First-principles data

With transition-state theory on rev-vdW-DF2//r2SCAN+rVV10 (no better than guessing on published processes), we obtain for the initial uptake of RuO4 after the inhibitor HCOOH (100 Pa; a full layer wherever it stays) on bare Cu(111) vs. methylated a-SiO2 as a SiOCH model (2.8 nm⁻² Si-CH3, 1.4 nm⁻² OH) (at 10 Pa precursor) (remark: this method missed its lab check on sticking probabilities; first steps on ideal surfaces, not a film's selectivity; one patch of a glass that a learned potential made; the slab may have a lower form; this approach missed its lab check on selectivity; uptake on SiOCH may be too low) a log10 of the relative uptake rate on Cu(111) versus SiOCH at 350 °C of 6.5.